Formula, Symmetry, System, Functional, Remark, Result
an extra Y atom in hydrogenated amorphous silicon carbide (SiC:H) with 42% H, -, "charge +1, Fermi level at mid-gap, mean over cells' lowest sites", r2SCAN+rVV10 on r2SCAN geometries, not checked against measurements; the glass is a bond-switching model, formation energy in the Y-rich limit (bulk Y reference) 0.26 eV; solution energy with a gas-phase Y atom as reference -4.08 eV
bilayer of a-HfO₂ on top of a-In₃GaZn₂O₈, -, "O atom (bonded to 1 H at 1.00 Å, 1 Ga at 2.02 Å and 2 In at 2.18 to 2.44 Å; bonded to the added H; 3.0 Å into the amorphous In3GaZn2O8 from the interface) at an O vacancy with added 2 H (charge +4; 2.1 Å into the amorphous In3GaZn2O8 from the interface) in a stack", r2SCAN ΔSCF on HSE06 geometries, atoms' shifts narrowly missed their lab check; one small model of the interface; includes a wider rearrangement of the stack; the passivant doesn't stay bonded at the defect, O 1s core-level shift with respect to the mean binding energy in the interior of a-In₃GaZn₂O₈ without the defect 2.47 eV
wurtzite GaN, P63mc, "Sc on Ga's site next to interstitial F, charge 0, spin 1/2, about Cs symmetry, nucleus: Ga with 4 N at 1.89 to 1.96 Å, 1.89 Å from the atom with the most spin", PBEsol on HSE06 geometries, this charge is never the stable one, ⁶⁹Ga quadrupole coupling constant 17.6 MHz; Voronoi atomic spin population ρ 0.001 electrons
MgCl2(10-14), -, "ligand transfer Cl* + CF3COOH → CF3COO* + HCl, which hands CF3COO to a top Mg atom (originally bonded to 5 Cl), 1.56 nm² cell", transition-state theory on ωB97M-V//r2SCAN+rVV10, r2SCAN+rVV10 missed its lab check on barriers; a lower path may exist; the products lie above the transition state, "base-10 logarithm of the forward rate per unoccupied site in s⁻¹, from the gas at 1 Torr, 150 °C 3.7; base-10 logarithm of the forward rate per unoccupied site in s⁻¹, from the gas at 1 Torr, 250 °C 2.9; base-10 logarithm of the forward rate per unoccupied site in s⁻¹, from the gas at 1 Torr, 350 °C 2.5; log10(k/s⁻¹) from the adsorbed state at 150 °C 5.2; log10(k/s⁻¹) from the adsorbed state at 250 °C 6.6; log10(k/s⁻¹) from the adsorbed state at 350 °C 7.5"
O₃(ad) on a Rh(211) slab preloaded with 1.7 C5H4Et groups per nm², -, surface cell area 1.78 nm², rev-vdW-DF2, "includes a transfer of charge that depends on the cell, and is probably overstated; an adsorbed state may be short-lived; only a state on top of the layer, and a chemisorbed one may have been missed; it may split as it lands", length of the longest O-O bond within the adsorbed species 1.32 Å
amorphous In-Ga-Zn-O (In:Ga:Zn = 2:1:2), -, "In atom (bonded to 7 O; 3.26 Å from the defect) at interstitial H (charge -1; as a hydroxyl; nearest metals Zn at 2.4 Å, Zn at 2.5 Å, In at 2.7 Å, In at 2.9 Å and In at 3.0 Å)", r2SCAN, "such values missed their lab check, which had only other elements; a learned potential made the glass; it may ionize in a larger cell; metals trap two of the electrons, and in HSE06 such forms are almost never as stable as charge +1; includes a lasting rearrangement of the glass", ¹¹⁵In quadrupolar coupling constant C_Q -130 MHz; η (EFG) 0.41
diamond-cubic Ge, -, "Vac_Ge–In_Ge center, lowest-energy configuration for each charge state", HSE06, -, "algebraically smallest eigenvalue of Pij, the elastic dipole tensor, in the 0 charge state (positive if the crystal expands) -15.7 eV; middle principal value of the elastic dipole tensor Pij at q = 0 (positive = expands the crystal) -5.7 eV; highest principal component of the elastic dipole tensor, P_max (charge state 0, positive for expansion of the host) -0.6 eV"
4H-SiC, -, "Cᵢ–Cᵢ center, 4H polytype, charge +1, Cs symmetry, atom: one of the defect's two C, with 2 C and 1 Si as neighbours", r2SCAN, -, largest principal self-force constant with all other atoms frozen 86.7 eV/Å²; self-force constant along the middle principal axis with the rest of the lattice frozen 35.7 eV/Å²; on-site force constant along the softest direction (all other atoms fixed) 7.51 eV/Å²
a free-standing (101) film of 8 cation layers cut from polar orthorhombic (Pca21) HfO2, -, "polar axis c, with 1 × (F⁻ added on the positive face and H⁺ added on the negative face) per 36 Å² cell", r2SCAN on r2SCAN+rVV10 geometries, not checked against measurements; the bare film is only metastable, "HF adsorption energy per pair of charges placed on the faces, relative to the clean slab (negative if exothermic) -3.946 eV"
bixbyite In₂O₃(111) after fluorination to 3.4 bridging F atoms per nm², -, "etch step *InF + *O + HF(g) + HF(g) → *InF-F + *O-H + HF(g) (HF splitting its H-F bond over InF and O, with a second HF as the proton's relay), at a site with one In that starts bonded to O at 2.15, O at 2.16, O at 2.20, O at 2.25, O at 2.27 and F at 2.28 Å, 1.78 nm² cell", rev-vdW-DF2//r2SCAN+rVV10, not checked against measurements; a barrierless path may exist; a higher saddle may lie on the way; a lower path may exist; no saddle was found, energy barrier measured from the path's initial state 0.80 eV
amorphous In-Ga-O with In:Ga = 1:1, -, "O atom (neighbours Ga at 2.01 Å (which has 4 O), In at 2.17 Å (5 O), In at 2.19 Å (6 O), In at 2.22 Å (5 O); 1.63 Å from the defect) at an O vacancy (charge +2; the missing O was bonded to 4 In; nearest metals In at 2.1 Å, In at 2.2 Å, In at 2.2 Å, In at 2.2 Å and Ga at 3.4 Å), 1 eV broadening, energies calibrated against the measured ZnO peak", r2SCAN with a full core hole, such values missed their lab check; a learned potential made the glass, "oxygen K-edge photoabsorption onset (defined by σ reaching 0.25 Mb) 532.08 eV; centre of gravity of the oxygen K-edge X-ray absorption spectrum over 528–548 eV 538.24 eV; energy of the 1st of 4 peaks in the oxygen K-edge X-ray absorption spectrum 533.7 eV; energy of the 2nd of 4 peaks in the O K-edge XANES 536.8 eV; energy of the 3rd of 4 peaks in the O K-edge XAS spectrum 541.2 eV; E_peak (O K-edge XAS, peak 4 of 4) 546.7 eV"
Ti(N(CH3)2)3Cp adsorbed on Si-terminated C54-TiSi2(111) precovered with 8.8 Cl per nm², -, surface cell area 1.82 nm², optB88-vdW//rev-vdW-DF2, the same calculation in rev-vdW-DF2 missed its lab check on clean surfaces; may include a further rebuilding of the surface; it binds differently on the clean surface, weakening of adsorption relative to the clean surface (positive if weaker) 0.35 eV
2H-AlN, -, "Mg_Al–C_N center, charge +1, spin 1/2, about C1 symmetry, nucleus: N with 4 Al at 1.85 to 1.90 Å, 3.09 Å from the atom with the most spin", HSE06, this charge is never the stable one, p-projected spin magnetization within the atom's PAW sphere 0.028 electrons
diamond (C), -, "Cᵢ–Mg_C center, net charge -2, C1 with pseudo-Cs symmetry", PBEsol at r2SCAN's lattice, "the defect has a further local mode, which wasn't calculated", average C–C bond length over 2 bonds to the defect C 1.533 Å
monoclinic As₂Se₃, -, "K_As, 4e position, CN = 3 (Se), average neighbour distance 2.42 Å", r2SCAN+rVV10, -, potassium Bader net charge at a total defect charge of 0 0.80 e; potassium Bader net charge at a total defect charge of -2 0.78 e
Ti₅Si₃, No. 193, "C trapped at a vacancy of Ti, the lowest of the inequivalent Ti sites, C next to 5 Ti, including the vacancy's formation, C taken from diamond, removed Ti referred to the pure element", r2SCAN+rVV10 on rescaled r2SCAN geometries, not checked against measurements; a site further from the vacancy may bind it more, solution energy without ZPE correction 2.44 eV